Computed values

[DFT-PBEsol] ordered Mg0.5Cd0.25Hg0.25Se (space group Cm): transverse wave speed cT in a polycrystalline solid = 1.689 km s⁻¹, Debye temperature derived from elastic moduli = 188.2 K, direction-averaged hole mass mh (harmonic mean) = 0.288 m_0
[rVV10] W2MoS4Se2 (space group P-6m2), substitutional Bi impurity at the Mo site, 1 of 4 replaced: substitution energy E_sub = 5.70 eV
[rev-vdW-DF2] Hf2CuAs4 (space group P-4m2): N(E) within ~0.4 eV of EF = 0.229 states/eV per atom
[MVS] Y2PtTe (space group R3m): N(E) within ~0.2 eV of EF = 0.288 states/eV per atom, mean magnitude of the group velocity on the Fermi surface = 3.583 10⁵ m/s
[DFT-HSE06] ZrSSe (space group Pnma), (010) surface plane, film 7.7 angstroms in thickness: mean nearest-neighbor separation = 2.494 angstrom, separation of the film's two opposite outermost atomic planes = 6.869 angstrom, minimum nearest-neighbour distance = 2.400 angstrom
[HISS] V2Ni13 (space group P-1), (010) surface plane, film 11.4 angstroms in thickness: N(E) within ~0.2 eV of EF = 0.542 states/eV per atom
[BLYP] scheelite-type CaMoO4, substitutional Cr impurity at the Ca site, 1 of 4 replaced (remark: doubtful: it includes the strain energy of another functional's geometry): substitution energy E_sub = 5.27 eV
[DFT-PBEsol] Zr3VIn2C2 (space group P3m1): volume = 16.7 Å³ per atom
[DFT-HSE06] SrCaN4 (space group C2), Eu substituting for Sr, 1 in 4 (remark: doubtful: the cells may be in different spin or electronic states, so their differences needn't come from the stated change): substitution energy E_sub = -2.48 eV
[DFT-r2SCAN] Hf2TaSe4Te2 (space group P3m1), substitutional As impurity at the Te site (next to 3 Hf), 1 of 8 replaced: N(E) within ~0.4 eV of EF = 0.314 states/eV per atom
[DFT-r2SCAN] Cr4Al3 (space group I4/mmm), substitutional Ga impurity at the Al site (next to 8 Al and 6 Cr), 1 of 15 replaced (remark: doubtful): N(E) within ~0.4 eV of EF = 0.349 states/eV per atom, spin polarization near the Fermi level = 35.47 %, total spin moment per cell = 4.86 μ_B, largest local spin magnetic moment μ_spin = 1.991 μ_B
[DFT-r2SCAN] Ga6As5N (space group P31m): G_Hill = 52.68 GPa, Young's modulus (Voigt–Reuss–Hill average) = 130.6 GPa, excess enthalpy over a mechanical mixture of P63mc GaN and P63mc GaAs = 90.67 meV/atom, Poisson's ratio (Hill) = 0.240, hardness (Vickers, empirical estimate) = 7.955 GPa, longitudinal acoustic velocity (polycrystalline average) = 5.305 km s⁻¹
[DFT-PBEsol] Co4PdNi (space group P3m1): transverse wave speed cT in a polycrystalline solid = 3.204 km s⁻¹, Debye temperature derived from elastic moduli = 476.3 K
[SevenNet-l3i5 (machine-learned potential)] CaCo2BP (space group I4mm): G_Hill = 41.92 GPa, Young's modulus (Voigt–Reuss–Hill average) = 107.8 GPa, c11 = 195.2 GPa, c12 = 63.67 GPa, c13 = 53.19 GPa, c33 = 86.85 GPa
[DFT-PBEsol] NiAs-type TiSe (space group P63/mmc), substitutional Ag impurity at the Ti site, 1 of 18 replaced: N(E) within ~0.4 eV of EF = 0.671 states/eV per atom
[HISS] Ir2AlGaO8 (space group Imm2): volume = 9.8 Å³ per atom